First-principles data

| Compound | Symmetry | Theory | Result |
|---|---|---|---|
| FeNiPt | Amm2, #38 | r2SCAN meta-GGA | Fe spin moment magnitude (with SOC) 3.25 μ_B; Ni spin moment magnitude (with SOC) 0.83 μ_B; Pt spin moment magnitude (with SOC) 0.40 μ_B; total spin magnetic moment with spin-orbit coupling 4.28 μB per formula unit |
| Ra4Cu2Sc2O9 | Fmmm, #69 | r2SCAN+U | Cu spin moment magnitude (with SOC) 0.43 μ_B |
| CsKUS3 | C2/c | r2SCAN+rVV10 | U spin moment magnitude (with SOC) 1.70 μ_B; total spin magnetic moment with spin-orbit coupling 1.90 μB per formula unit |
| Tl2PbUBr8 | P-1, #2 | r2SCAN+U | U spin moment magnitude (with SOC) 1.85 μ_B; total spin magnetic moment with spin-orbit coupling 1.90 μB per formula unit |